Simulation summary

Formula, Space group, Functional, Result
Li5Ni3N3, P-62m, r²SCAN, "line resistivity at 8 nm linewidth and 300 K (square cross-section, r2SCAN with any spin-orbit coupling correction) 1.8 uOhm cm; Drude relaxation time at 300 K (r2SCAN, with any spin-orbit correction) 67.5 fs; phonon-limited resistivity at 77 K from the Ziman formula (r2SCAN, including any spin-orbit correction) 0.25 uOhm cm; r²SCAN intraband plasma frequency with spin-orbit coupling correction, if any 5.11 eV; relative temperature coefficient of the electron-phonon resistivity, d(ln ρ)/dT, at 300 K 0.449 % per K; r2SCAN electrical resistivity anisotropy ratio (max/min, including any SOC correction) 54.32"
Nb2InC MAX phase, P63/mmc, r²SCAN, "line resistivity at 8 nm linewidth and 300 K (square cross-section, r2SCAN with any spin-orbit coupling correction) 32.8 uOhm cm; Drude relaxation time at 300 K (r2SCAN, with any spin-orbit correction) 11.3 fs; phonon-limited resistivity at 77 K from the Ziman formula (r2SCAN, including any spin-orbit correction) 2.84 uOhm cm; r²SCAN intraband plasma frequency with spin-orbit coupling correction, if any 4.24 eV; relative increase in electron-phonon resistivity with temperature at 300 K in r²SCAN (spin-orbit correction included, if any) 0.402 % per K; ρ_max/ρ_min over crystal directions 2.06"
Ti3GeN2, P6_3/mmc, r²SCAN, "line resistivity at 8 nm linewidth and 300 K (square cross-section, r2SCAN with any spin-orbit coupling correction) 56.4 uOhm cm; Drude relaxation time at 300 K (r2SCAN, with any spin-orbit correction) 8.7 fs; phonon-limited resistivity at 77 K from the Ziman formula (r2SCAN, including any spin-orbit correction) 3.51 uOhm cm; r2SCAN plasma frequency 3.62 eV; relative increase in electron-phonon resistivity with temperature at 300 K in r²SCAN (spin-orbit correction included, if any) 0.437 % per K; r2SCAN electrical resistivity anisotropy ratio (max/min, including any SOC correction) 1.16"
LaZn2Al2, I4/mmm, r²SCAN, "line resistivity at 8 nm linewidth and 300 K (square cross-section, r2SCAN with any spin-orbit coupling correction) 33.2 uOhm cm; Drude relaxation time at 300 K (r2SCAN, with any spin-orbit correction) 15.3 fs; ρ_ph(77 K) from Ziman's resistivity formula 2.13 uOhm cm; r²SCAN intraband plasma frequency with spin-orbit coupling correction, if any 4.81 eV; relative increase in electron-phonon resistivity with temperature at 300 K in r²SCAN (spin-orbit correction included, if any) 0.366 % per K; r2SCAN electrical resistivity anisotropy ratio (max/min, including any SOC correction) 1.99"